Computed values

Tl₂Hg₃Se₃S [P-1]; HSE06+D3; energy of formation -0.32 eV/atom
VAu [P4/mmm]; DFT (PBE); volume 16.0 Å³/atom